(101)-oriented alpha-cristobalite SiO$_{2}$ with a silanol number of 4.9 OH/nm2 (all single silanols), reaction O-GaMe2* + glycol → O-GaMe(OCH2CH2OH)* + CH4 (co-reactant's ligand exchange; following O-H* + GaMe3 → O-GaMe2* + CH4; the grafted Ga is bonded to one O and one OH of the surface), simulation cell of area 1.63 nm² / RPBE//r2SCAN+rVV10 (remark: not checked against measurements; includes a rearrangement of the surface) / energy change on reactant adsorption (adsorbed minus separated): -0.59 eV
bare 4H-SiC(11-20), etch step SF6(g) → 4 F (each on 1 Si) + SF2 (on 1 C) (SF6 breaking its S-F bond), 1.07 nm² cell / HSE06-D3(BJ)//r2SCAN+rVV10 (remark: not checked against measurements) / energy of adsorption before the reaction step (negative if bound): -0.30 eV
slab of Ge(110) whose top-layer atoms are each capped with one H, etch step (*Ge)(*GeH)2Ge• + Br2(g) → (*Ge)(*GeH)2GeBr + Br(g) (the dangling bond taking Br from Br2), in-plane cell area of 1.36 nm² / HSE06-D3(BJ)//r2SCAN+rVV10 with a ωB97M-V cluster correction (remark: not checked against measurements; without the halogen atom's spin-orbit coupling) / energy change on adsorption of the intact reactant (negative if bound): -0.19 eV / reaction energy from separated reactants to separated products: -1.30 eV
Si$_{3}$N$_{4}$ (amorphous, surface NH$_{2}$: 4.3 nm⁻², surface NH: 4.3 nm⁻²), etch step (*N)2SiF2 + HCl(g) → (*N)SiClF2 + *NH (HCl breaking the Si-N back bond; once the site has reacted with 1 HF), 1.16 nm² slab cell, reaction at the Si with starting bonds of 1.59 and 1.61 Å to F and 1.73 and 1.75 Å to N, of which the 1.73 Å one is cleaved / HSE06-D3(BJ)//r2SCAN+rVV10 (remark: not checked against measurements; a proton is already shared or passed in the adsorbed state; one patch of a glass that a learned potential made; one site of one small amorphous model; the surface is metastable, as it has a lower form) / energy change on adsorption of the intact reactant (negative if bound): -0.96 eV
otherwise clean (10$\bar{1}$0)-oriented GaN surface, reaction H2(g) + C2H5* → H* + C2H6(g) (exchange with a surface group; the molecule's H atom bonds to the surface group's C atom, and the rest of the molecule stays on the surface) at a surface Ga atom, H bonded to a neighbouring N, A = 1.32 nm² per cell / HSE06-D3(BJ)//r2SCAN+rVV10 (remark: not checked against measurements) / energy of adsorption before reaction, with negative values for bound states: -0.19 eV / reaction energy from separated reactants to separated products: 0.48 eV / reaction energy excluding product desorption (separated reactants to adsorbed products): -0.02 eV / energy needed to release the adsorbed product into the gas phase: 0.51 eV
Ge(001)-(2×1)-H surface, reaction BH3(g) + H* → BH2* + H2(g) (exchange with a surface group; the two bonds swap partners) at a surface Sn atom next to Ge, surface supercell of 2.56 nm² / HSE06-D3(BJ)//r2SCAN+rVV10 (remark: not checked against measurements) / energy of adsorption before reaction, with negative values for bound states: -1.05 eV / reaction energy from separated reactants to separated products: 0.01 eV / reaction energy excluding product desorption (separated reactants to adsorbed products): -0.01 eV / energy needed to release the adsorbed product into the gas phase: 0.02 eV
fluorinated m-HfO$_{2}$($\bar{1}$11), F areal density 18.3 × 10¹⁴ cm⁻², etch step HBr(g) → Br (on 1 Hf) + H (on 1 O), with the surface's Hf-F and Hf-F formed, and O-Hf and Hf-F parted (HBr splitting its H-Br bond, starting over Hf and O), cell area 1.31 nm² / RPBE//r2SCAN+rVV10 (remark: not checked against measurements; the surface is metastable, as it has a lower form) / energy of adsorption before the reaction step (negative if bound): 0.26 eV / energy change from the separated reactants to the product: 1.53 eV
(100)-oriented LiF surface, ligand transfer F* + Al(NMe2)3 → NMe2* + AlF(NMe2)2, which hands NMe2 to a top Li atom (originally bonded to 5 F), cell area 1.18 nm² / RPBE//r2SCAN+rVV10 (remark: not checked against measurements) / energy of adsorption before the reaction step (negative if bound): 0.20 eV / net reaction energy including product desorption, relative to the separated reactants, for the lowest-energy surface form found: 1.87 eV
bare Pt(111) surface, reaction Ti(NMe2)4 → Ti(NMe2)3* + NMe2* (dissociative adsorption), surface supercell of 1.07 nm² / r2SCAN+rVV10 (remark: not checked against measurements; its electronic state is in doubt) / energy of adsorption before reaction, with negative values for bound states: -3.57 eV / best-site reaction energy, separated reactants to product (best of the sites found): -3.60 eV
otherwise H-terminated Si(110), reaction Si3H8(g) → Si2H5* + SiH3* (dissociative adsorption) at two top atoms that face each other across a trough (bare Si and bare Si), surface supercell of 1.25 nm² / HSE06-D3(BJ)//r2SCAN+rVV10 (remark: not checked against measurements) / energy of adsorption before reaction, with negative values for bound states: -0.62 eV / energy change on going from the separated reactants to the product: -2.82 eV
amorphous InGaZnO4 with 6.9 OH per nm², reaction O-ZnCl* + H2O → O-Zn(OH)* + HCl (co-reactant's ligand exchange; following O-H* + ZnCl2 → O-ZnCl* + HCl; the grafted Zn is bonded to one O and one OH of the surface), 1.16 nm² cell / RPBE//r2SCAN+rVV10 (remark: not checked against measurements; one patch of a glass that a learned potential made) / energy change on reactant adsorption (adsorbed minus separated): -0.45 eV / reaction energy from separated reactants to separated products: 1.48 eV / ΔE$_{rxn}$ (separated reactants → separated products, best site found): 0.76 eV
fluorinated β-Ga2O3(010), with 11.6 F per nm², ligand transfer F* + SiF3Cl → Cl* + SiF4, which hands Cl to a top Ga atom (originally bonded to 3 F and 2 O), 1.37 nm² cell / rev-vdW-DF2//r2SCAN+rVV10 (remark: not checked against measurements; the surface is metastable, as it has a lower form) / energy of adsorption before the reaction step (negative if bound): -0.57 eV / E(adsorbed products) − E(separated reactants): -0.34 eV
bare GaAs(110), reaction H2O → OH* + H* (dissociative adsorption), 1.35 nm² cell / ωB97M-V//r2SCAN+rVV10 (remark: not checked against measurements) / energy of adsorption before reaction, with negative values for bound states: -0.93 eV / energy change on going from the separated reactants to the product: -0.03 eV / best-site reaction energy, separated reactants to product (best of the sites found): -0.50 eV
clean ($\bar{1}$11)-oriented slab of monoclinic ZrO$_{2}$, ligand transfer O* + PCl3 → O-PCl2* + Cl*, which hands Cl to a top Zr atom (originally bonded to 6 O), cell area 1.33 nm² / HSE06-D3(BJ)//r2SCAN+rVV10 (remark: not checked against measurements) / energy of adsorption before the reaction step (negative if bound): -1.24 eV
hydroxylated anatase TiO2(001), with 4.7 terminal OH per nm², reaction O-H* + Ti(OMe)4 → O-Ti(OMe)3* + MeOH (first ligand exchange), 1.28 nm² cell / rev-vdW-DF2//r2SCAN+rVV10 (remark: not checked against measurements) / energy of adsorption before reaction, with negative values for bound states: -1.76 eV / reaction energy from separated reactants to separated products: -0.88 eV / reaction energy ΔE, separated reactants → separated products, at the most favorable site found: -1.15 eV / reaction energy excluding product desorption (separated reactants to adsorbed products): -1.16 eV / energy needed to release the adsorbed product into the gas phase: 0.28 eV
F-terminated Si$_{0.5}$Ge$_{0.5}$(100)-(2×1) with one F per dimer atom, etch step (*Si)2SiF2 + F2(g) → (*Si)SiF3 + *SiF (F2 breaking the Si-Si back bond; once the site has reacted with 1 F2), reactant geometry at Si: r(Si–F) = 1.59, 1.59 Å and r(Si–Si) = 2.33, 2.34 Å, scissile bond 2.34 Å, A$_{cell}$ = 1.22 nm² / RPBE//r2SCAN+rVV10 (remark: not checked against measurements; one random arrangement of the alloy) / energy change on adsorption of the intact reactant (negative if bound): 0.21 eV / E$_{rxn}$ (product minus isolated reactants): -6.48 eV / energy change on forming the product from the separated reactants at the most favourable site identified: -6.72 eV
fluorinated α-Al$_{2}$O$_{3}$ (0001) surface with an F coverage of 10.2 nm⁻², ligand transfer F* + Al(CH3)3 → CH3* + AlF(CH3)2, which hands CH3 to a top Al atom (originally bonded to 2 O and 2 F; already with 1 CH3 in place of as many F), cell area 1.37 nm² / RPBE//r2SCAN+rVV10 (remark: not checked against measurements; the starting surface has a lower form) / energy of adsorption before the reaction step (negative if bound): -0.27 eV
otherwise clean (110)-oriented InSb surface, reaction H2(g) + CH3* → H* + CH4(g) (exchange with a surface group; the molecule's H atom bonds to the surface group's C atom, and the rest of the molecule stays on the surface) at a surface In atom, H bonded to a neighbouring Sb, A = 1.80 nm² per cell / rev-vdW-DF2//r2SCAN+rVV10 (remark: not checked against measurements) / energy of adsorption before reaction, with negative values for bound states: -0.06 eV / reaction energy from separated reactants to separated products: -0.14 eV / reaction energy excluding product desorption (separated reactants to adsorbed products): -0.30 eV / energy needed to release the adsorbed product into the gas phase: 0.16 eV
OH/H-terminated AlN(10$\bar{1}$0) (one OH per surface Al, one H per surface N), reaction O-H* + ZnEt2 → O-ZnEt* + C2H6 (first ligand exchange), simulation cell of area 0.93 nm² / HSE06-D3(BJ)//r2SCAN+rVV10 (remark: not checked against measurements) / energy change on reactant adsorption (adsorbed minus separated): -0.97 eV / reaction energy from separated reactants to separated products: -1.46 eV / energy change on going from infinitely separated reactants to surface-bound products, before any desorb: -1.77 eV / energy change on desorption of the product molecule (adsorbed → gas): 0.31 eV
amorphous-state HfOF$_{2}$, ligand transfer F* + Sn(acac)2 → acac* + SnF(acac), which hands acac to a top Hf atom (originally bonded to 6 F), cell area 1.39 nm² / RPBE//r2SCAN+rVV10 (remark: not checked against measurements; one site of one small amorphous model) / energy of adsorption before the reaction step (negative if bound): 0.26 eV / reaction energy from the separated reactants to the separated products: -0.47 eV / E(adsorbed products) − E(separated reactants): -0.16 eV / energy of the desorbed gaseous product relative to its adsorbed state: -0.31 eV
bare Au(111) surface, reaction TiCl4 → TiCl3* + Cl* (dissociative adsorption), surface supercell of 1.16 nm² / rev-vdW-DF2//r2SCAN+rVV10 (remark: not checked against measurements) / energy of adsorption before reaction, with negative values for bound states: -0.47 eV / energy change on going from the separated reactants to the product: 0.10 eV
bare Ir(111), reaction CoCp2 → Co(C5H5)* + C5H5* (dissociative adsorption), 1.02 nm² cell / rev-vdW-DF2//r2SCAN+rVV10 (remark: not checked against measurements) / energy of adsorption before reaction, with negative values for bound states: -1.69 eV / best-site reaction energy, separated reactants to product (best of the sites found): -3.74 eV
α-AlF3(01-12) at its fivefold site, ligand transfer F* + Si(CH3)3(NMe2) → NMe2* + SiF(CH3)3, which hands NMe2 to a top Al atom (originally bonded to 5 F), 1.92 nm² cell / r2SCAN+rVV10 (remark: not checked against measurements) / energy of adsorption before the reaction step (negative if bound): -1.56 eV / E(adsorbed products) − E(separated reactants): -0.65 eV / net reaction energy including product desorption, relative to the separated reactants, for the lowest-energy surface form found: 0.11 eV
monolayer WSe2, etch step Cl2(g) → Cl (held as an anion, near the surface but with no covalent bond to it) + Cl (on 1 Se) (Cl2 breaking its Cl-Cl bond), in-plane cell area of 1.51 nm² / r2SCAN+rVV10 (remark: not checked against measurements) / energy change on adsorption of the intact reactant (negative if bound): -0.28 eV / E$_{rxn}$ (product minus isolated reactants): 0.69 eV